Calculated properties

Q: What does GGA-PBEsol give for neutral Zn_In in orthorhombic InZn₂Mg₅ (#69) (32-atom cell, from the pure elements)?
A: The formation enthalpy is 0.13 eV.

Task: estimate the r2SCAN+rVV10 result for Sb substituting for V (4-fold site) in Sc2VO5 (I-4) (1 in 5) (remark: doubtful: it includes the strain energy of another functional's geometry).
Answer: energy of substitution 4.42 eV